Compound & Symmetry & Case & Theory & Remark & Result \\
\hline
gas-phase dissociation CH2SiMe3 → CH3Si(CH2)CH3 + CH3 & - & parent molecule: trimethylsilylmethyl radical & B2GP-PLYP-D3(BJ)//ωB97X-D3(BJ) & not checked against measurements & ΔE$_{diss}$(0 K) 2.25 eV \\
freestanding (100)-oriented ZrO$_2$ thin film 6 cation layers thick, cut from the ferroelectric orthorhombic Pca2_1 phase & - & pristine surfaces, 2×1 in-plane supercell, bulk polarization along c & r2SCAN+rVV10 & not checked against measurements & surface stress along the 10.12 Å cell edge (tensile positive) 0.79 N/m; in-plane surface stress normal to the 10.12 Å lattice vector (positive = tensile) 0.80 N/m; abs. shear surface stress (along the 10.12 Å cell axis) 5.50 N/m \\
bare Ru(0001) surface & - & reaction [C2H2N3]H* + HfCp(NMe2)3 → [C2H2N3]Hf(C5H5)(NMe2)2* + HNMe2 (HfCp(NMe2)3 = (cyclopentadienyl)tris(dimethylamido)hafnium) at a full inhibitor layer of 1,2,4-triazole (bound by triazole → C2H3N3*; 3.8 per nm²), less one molecule per cell,, supercell area 1.57 nm², p$_{gas}$ = 10 Pa & transition-state theory on r2SCAN+rVV10 & not checked against measurements; an unconfirmed saddle; with estimated vibrations & k$_B$ T² d ln k/dT for the reaction from the adsorbed state at 250 °C 0.01 eV; log10(A / s⁻¹) for the reaction from the adsorbed state at 250 °C 8.4; log10 of the rate constant from the adsorbed state in s⁻¹ at 250 °C 8.2; base-10 logarithm of the reverse rate coefficient in s⁻¹ at 250 °C 6.6; log10 of the reactive sticking coefficient at 250 °C -0.2 \\
a-Al$_2$O$_3$ with a surface OH coverage of 7.2 per nm² & - & reaction HfI4 → HfI3* + I*, simulation cell cross-section 1.11 nm² & r2SCAN+rVV10 & one patch of a glass that a learned potential made; other bonds change too; the slab has a lower form & q$_{Bader}$ of the reacting Al atom at the transition state 2.55 e; q$_{Bader}$ of the reacting O atom at the transition state -1.63 e; q$_{Bader}$ of the reacting Hf atom at the transition state 2.40 e; q$_{Bader}$ of the reacting I atom at the transition state -0.75 e \\
a-InGaZnO$_4$ model prepared by cooling at 270 K/ps & - & O atom (bonded to 2 Ga and 1 Zn; 1.95 Å from the defect) at an O vacancy holding two H (charge +2; as one H on metal and a hydroxyl; the missing O was bonded to 2 In and 1 Ga; nearest metals Ga at 1.8 Å, In at 2.4 Å, Zn at 2.9 Å, In at 3.0 Å and In at 3.7 Å) & r²SCAN & not checked against measurements; a learned potential made the glass; without the cell's charged background, about 0.2 eV higher per unit of positive charge; with the core hole its sign may differ & initial-state O 1s binding energy relative to the average for oxygen in the defect-free film 0.07 eV; initial-state ΔBE(O 1s) vs. the same atom without the defect 0.04 eV \\
hole-induced peroxide defect (self-trapped holes, net charge +2) in amorphous In-Ga-Zn oxide of atomic ratio In:Ga:Zn = 1:4:1 & - & avg. of sites at the VB top, E$_F$ at the CB bottom, vs. perfect film & HSE06 & a learned potential made the glass; not checked against measurements, and a related check on crystals missed & defect formation energy, q = +2 4.10 eV \\
4H-silicon carbide & - & F substituting for C, 4H, hexagonal C site, charge state +3 & HSE06 (partly with r2SCAN force constants) + T-matrix & not checked against measurements; the defect's scattering is probably a little low; a weak resonance can come from the cell's size; rough, as a distortion around the defect is nearly unstable & resonant frequency of phonon–defect scattering 3.6 THz \\
anatase titanium dioxide & I4$_1$/amd & - & r²SCAN & - & maximum phonon frequency (162-site supercell, no LO-TO splitting) 886 cm^-1 \\
Si(CH$_3$)$_3$–OH + HF$_2$⁻(aq) (Si–O cleavage, low-k SiCOH cluster model) & - & 3 extra explicit H2O, [etchant] = 1 M, direct route, no adduct & r2SCAN-D4/SMD//B3LYP-D4 & this method missed its lab check & Gibbs energy change ΔG for forming the prereaction complex from the separated reactants at 25 °C 15.4 kJ mol⁻¹; free energy of activation (ΔG‡) measured from the separate reactants for Si-O bond rupture accompanied by Si-F bond formation and hydrogen transfer at 25 °C 78.5 kJ mol⁻¹; ΔG(separated reactants → product complex) at 25 °C 16.6 kJ mol⁻¹ \\
conversion of adsorbed Ti(NH)I to adsorbed Ti(HI)N on the N/Ti-terminated TiN(100) surface & - & - & harmonic transition-state theory on r2SCAN+rVV10//rev-vdW-DF2 & the same calculation in rev-vdW-DF2 missed its lab check on barriers & log₁₀ of the forward rate constant k$_f$ (s⁻¹) at 200 °C -21.4; log₁₀ of the forward rate constant k$_f$ (s⁻¹) at 300 °C -15.3; log₁₀ of the forward rate constant k$_f$ (s⁻¹) at 400 °C -11.0; log10 of the reverse rate constant in s⁻¹ at 300 °C 10.4 \\
Si$_2$* → 2 Si* on Mo(321) & - & - & rev-vdW-DF2 & not checked against measurements; an adsorbate's atoms are at most weakly bonded to each other & reaction energy with each species adsorbed separately -0.16 eV \\
electron-induced loss of a singly charged chlorine cation from gas-phase SiCl(NH$_2$)$_3$ leaving neutral Si(NH$_2$)$_3$ and 2 free electrons & - & - & ωB97M-V//ωB97X-D3(BJ) & not checked against measurements & 0 K thermochemical threshold energy 18.19 eV \\
alpha-quartz silica & P3$_2$21 & interstitial Cu, charge-state-specific ground-state geometry & DD-r2SCAN & a doubtful state; not checked against measurements & ε(-1/+1) − E$_v$ 7.80 eV; pressure coefficient of the energy separation from the VBM up to the (+1/-1) level 92 meV/GPa; pressure derivative of the (+1/-1) level depth below the conduction-band minimum 37 meV/GPa \\
isolated F⁰–Zr⁰ atom pair & - & classical trajectories on the repulsive branch of the lowest potential curve found, at the stated c.m. energy & scalar-relativistic ωB97M-V & not checked against measurements & σ$_m$ at 100 eV 2.70 Å²; σ$_m$ at 300 eV 1.66 Å²; σ$_m$ at 1000 eV 0.842 Å²; σ$_m$ at 3000 eV 0.379 Å² \\
hydrogen at an interstitial site near the junction of monoclinic-phase ZrO$_2$(001) and amorphous SiO$_2$ & - & 6.3 Å from interface 1 in a-SiO$_2$, bonded to 1 O for q = +1 and to 1 Si for q = -1 & HSE06 & one site in one model & net spin moment, q = +1 0.00 μ_B; nearest-neighbor distance of the H atom, to O, charge state +1 0.972 Å; atomic charge of H in the intrinsic atomic orbital basis, charge state +1 0.46 e \\
an isolated pair of neutral Li and Ne atoms & - & lowest electronic state found, classical scattering by the repulsive part of the potential, by centre-of-mass energy & scalar-relativistic MP2 & not checked against measurements & σ$_m$ at 100 eV 1.18 Å²; σ$_m$ at 300 eV 0.468 Å²; σ$_m$ at 1000 eV 0.150 Å²; σ$_m$ at 3000 eV 0.0455 Å² \\